HSE06 predicts that a silicon-on-gallium substitution (Si_Ga) (8-fold site) in monoclinic Au8Ga3Sn2 (space group C2/m, monoclinic) (1 out of 6) has a mean density of states in a window of roughly ±0.4 eV centred on EF of 0.258 states/eV per atom.
MACE-MPA-0 (machine-learned potential) predicts that monoclinic ordered Mg0.25Zn0.5Hg0.25Se0.5Te0.5 (space group Pm, monoclinic) has an arithmetic mean of the Voigt and Reuss shear moduli of 17.16 GPa, a Young's modulus (Voigt–Reuss–Hill average) of 45.31 GPa, a max. Γ phonon freq. (computed cell) of 257.6 cm⁻¹, an alloy formation enthalpy from the Amm2 parent compounds Zn3HgSe2Te2 and Mg3HgSe2Te2 of 10.96 meV atom⁻¹, a VRH Poisson's ratio of 0.320 and an aggregate compressional wave velocity VP of 3.462 km/s.
PBEsol gives a neutral bromine vacancy defect (Vac_Br) in tetragonal Tl2MnCl2Br4 (space group I4/mmm, tetragonal) (36-atom supercell, referenced to the pure elements) a formation energy of 0.71 eV.
B3LYP gives monoclinic PtTeCl2 (space group P21/m, monoclinic) a calculated largest spacing between adjacent energy levels near the Fermi level of 2.525 eV and a calculated occupied-unoccupied gap of 2.525 eV.
r2SCAN gives a barium-on-rubidium substitution (Ba_Rb) (site 1 of 2) in rhombohedral RbCl (space group R3m, rhombohedral) (1 out of 14) (remark: doubtful: the moment doesn't fit the electron count, so bands are partly filled on this k-mesh) a total magnetization of the cell of 0.666 μ_B and a largest local spin magnetic moment μ_spin of 0.012 μ_B.
HSE06 predicts that a lead-on-tin substitution (Pb_Sn) (next to 4 S and 2 Se) in a sheet of HfSn2S3Se3 (with 16.7% lead) has a calculated largest spacing between adjacent energy levels near the Fermi level of 0.965 eV and a calculated occupied-unoccupied gap of 0.965 eV.
MVS gives a sheet of beta-As2Te3 (space group R-3m) (2 layers) an IP of 4.82 eV.
MS-PBEl predicts that a (100)-oriented surface of monoclinic Ba2CaB2S6 (space group C2/m, monoclinic) (14.9 Å slab) has an IP of 4.34 eV.
PBEsol+DMFT gives a cobalt-on-zinc substitution (Co_Zn) in ilmenite ZnSnO3 (with 12.5% cobalt) a largest long-lived d-shell local moment in the paramagnetic state of 2.888 μ_B and a largest instantaneous d-shell moment m_inst of 2.909 μ_B.
PBEsol gives an antimony-on-tellurium substitution (Sb_Te) (3-fold site) in monoclinic In2Te3 (space group Cm, monoclinic) (1 out of 21) a cell length a of 7.512 Å, a cell length b of 13.09 Å, a c of 4.317 Å, a doped-site bond distance d_avg, averaged over the 3 nearest neighbours of 2.804 Å and a ΔV/V (per-atom volumes) of -0.710 %.
HISS predicts that a (010)-oriented surface of monoclinic Rb2CaZn2Se4 (space group C2/m, monoclinic) (8.2 Å slab) has an IP of 4.94 eV.
LDA predicts that a (110)-oriented surface of tetragonal V4CrCo (space group P4/mmm, tetragonal) (4.1 Å slab) has a mean density of states in a window of roughly ±0.2 eV centred on EF of 1.754 states/eV per atom.
r2SCAN predicts that WTi3Mo2C6 (space group C2/m) has a cell length a of 10.23 Å, a cell length b of 3.055 Å, a c of 8.666 Å, a density of 8.040 g/cm3, an average distance from each atom to its closest neighbor of 2.149 Å and a ∠(a, c) of the conventional cell of 115.6 °.
HSE06 predicts that a (001)-oriented surface of monoclinic Co2Cu5 (space group C2/m, monoclinic) (7.6 Å slab) has a calculated bandgap energy of 0.00 eV.
HSE12s predicts that a (010)-oriented surface of orthorhombic MgCd2S3 (space group Cmc21, orthorhombic) (10.6 Å slab) has an E_vac − E_CBM of 3.77 eV.
PBEsol predicts that a (101)-oriented surface of tetragonal Nb8Ru (space group I4/mmm, tetragonal) (9.2 Å slab) has an E_vac − EF of 3.77 eV.
PBEsol predicts that a (10-10)-oriented surface of rhombohedral Ru5Ni (space group R32, rhombohedral) (6.6 Å slab) has a specific surface energy of 3.53 J/m^2.
TM gives Tl substituting for In in MgIn2Ga2 (space group P4/mbm) (1 in 12) a mean density of states in a window of roughly ±0.4 eV centred on EF of 0.447 states/eV per atom.
HISS+SOC predicts that orthorhombic ZrPdGe (space group Pnma, orthorhombic) has a volume per atom of 16.9 Å3/atom.
PBEsol predicts that a barium-on-lanthanum substitution (Ba_La) in orthorhombic LaYbS3 (space group Cmcm, orthorhombic) (1 out of 6) has a mean density of states in a window of roughly ±0.4 eV centred on EF of 2.696 states/eV per atom.
MS-PBEl predicts that a (11-20)-oriented surface of rhombohedral LaYP2 (space group R-3m, rhombohedral) (10.2 Å slab) has an E_vac − EF of 3.34 eV.
HSE06+D3(BJ) gives orthorhombic Sn2ZnO3 (space group Pmn21, orthorhombic) a calculated minimum vertical band gap of 1.863 eV and a mh* (harmonic average over directions) of 0.470 mₑ.
rev-vdW-DF2 gives a neutral hafnium-on-platinum antisite (Hf_Pt) (site 1 of 2) in trigonal HfPt4Se10 (space group P-3m1, trigonal) (calculated in a cell of 45 atoms) a mean density of states in a window of roughly ±0.4 eV centred on EF of 0.227 states/eV per atom.
rev-vdW-DF2 predicts that BaAs2F8 (space group C2/m) has a volume per atom of 14.9 Å3/atom.